Calculated properties

Calculations on GeK₂O₂₁S₆ (#147) with DFT-r2SCAN yield an electrons per atom (filled shells, K 3p) of 6.0, a band centre from the valence band top (filled shells, K 3p) of -10.23 eV, an electrons per atom (filled shells, Ge 4s) of 0.6, a band centre from the valence band top (filled shells, Ge 4s) of -10.48 eV, an electrons per atom (filled shells, Ge 4p) of 1.1 and a band centre from the valence band top (filled shells, Ge 4p) of -7.59 eV. Calculations on Sc4SnBiN (Cmcm) with DFT-r2SCAN yield an electrons per atom (filled shells, Sc 3d) of 1.8, a band centre from the Fermi level (filled shells, Sc 3d) of -2.41 eV, an electrons per atom (filled shells, Sn 5s) of 1.4, a band centre from the Fermi level (filled shells, Sn 5s) of -7.96 eV, an electrons per atom (filled shells, Sn 5p) of 3.4 and a band centre from the Fermi level (filled shells, Sn 5p) of -2.38 eV. With r2SCAN+rVV10, we obtain for HgO₈PuS₂ (#12) an electrons per atom (filled shells, Hg 5d) of 10, a band centre from the Fermi level (filled shells, Hg 5d) of -4.62 eV, an electrons per atom (filled shells, Pu 6d) of 1.4, a band centre from the Fermi level (filled shells, Pu 6d) of -6.03 eV, an electrons per atom (filled shells, Pu 5f) of 4.9 and a band centre from the Fermi level (filled shells, Pu 5f) of -1.87 eV. With DFT-r2SCAN, we obtain for NbV (Pm-3m) an electrons per atom (filled shells, Nb 4d) of 4.4, a band centre from the Fermi level (filled shells, Nb 4d) of -1.95 eV, an electrons per atom (filled shells, V 3d) of 3.8 and a band centre from the Fermi level (filled shells, V 3d) of -1.57 eV. With r2SCAN+U, we obtain for KCu2Mg2V3O12 (C2/c) an electrons per atom (filled shells, K 3p) of 5.9, a band centre from the valence band top (filled shells, K 3p) of -11.32 eV, an electrons per atom (filled shells, Cu 3d) of 9.2, a band centre from the valence band top (filled shells, Cu 3d) of -3.29 eV, an electrons per atom (filled shells, V 3d) of 2.9 and a band centre from the valence band top (filled shells, V 3d) of -3.36 eV. Calculations on GdMnRbS₃ (#63) with r2SCAN+rVV10 yield an electrons per atom (filled shells, Rb 4p) of 6.0, a band centre from the valence band top (filled shells, Rb 4p) of -10.46 eV, an electrons per atom (filled shells, Gd 5d) of 1.9, an electrons per atom (filled shells, Gd 4f) of 7.1, a band centre from the valence band top (filled shells, Gd 4f) of -4.32 eV and an electrons per atom (filled shells, Mn 3d) of 5.4. Calculations on L21 GeMnPd₂ with DFT-r2SCAN yield an electrons per atom (filled shells, Pd 4d) of 9.4, a band centre from the Fermi level (filled shells, Pd 4d) of -3.62 eV, an electrons per atom (filled shells, Mn 3d) of 5.5, a band centre from the Fermi level (filled shells, Mn 3d) of -3.37 eV, an electrons per atom (filled shells, Ge 4s) of 1.5 and a band centre from the Fermi level (filled shells, Ge 4s) of -9.42 eV. Calculations on MnRh₂V (#123) with DFT-r2SCAN yield an electrons per atom (filled shells, V 3d) of 3.8, a band centre from the Fermi level (filled shells, V 3d) of -2.06 eV, an electrons per atom (filled shells, Mn 3d) of 5.5, a band centre from the Fermi level (filled shells, Mn 3d) of -2.83 eV, an electrons per atom (filled shells, Rh 4d) of 8.3 and a band centre from the Fermi level (filled shells, Rh 4d) of -2.92 eV. Calculations on O₁₂P₃TiVZn (#9) with r2SCAN+U yield an electrons per atom (filled shells, Zn 3d) of 10, a band centre from the valence band top (filled shells, Zn 3d) of -6.37 eV, an electrons per atom (filled shells, Ti 3d) of 1.9, a band centre from the valence band top (filled shells, Ti 3d) of -5.91 eV, an electrons per atom (filled shells, V 3d) of 3.1 and a band centre from the valence band top (filled shells, V 3d) of -2.52 eV. Calculations on Ge₂Hf₂TaV (#71) with DFT-r2SCAN yield an electrons per atom (filled shells, Hf 5d) of 3.1, a band centre from the Fermi level (filled shells, Hf 5d) of -2.17 eV, an electrons per atom (filled shells, Ta 5d) of 4.1, a band centre from the Fermi level (filled shells, Ta 5d) of -2.17 eV, an electrons per atom (filled shells, V 3d) of 4.0 and a band centre from the Fermi level (filled shells, V 3d) of -1.58 eV. With r2SCAN+rVV10, we obtain for Sr3Se2S (P-3m1) an electrons per atom (filled shells, Se 4p) of 5.5, a band centre from the valence band top (filled shells, Se 4p) of -1.12 eV, an electrons per atom (filled shells, S 3p) of 5.5 and a band centre from the valence band top (filled shells, S 3p) of -1.42 eV. With DFT-r2SCAN, we obtain for AsFeNi₅ (#123) an electrons per atom (filled shells, As 4p) of 3.9 and a band centre from the Fermi level (filled shells, As 4p) of -5.20 eV.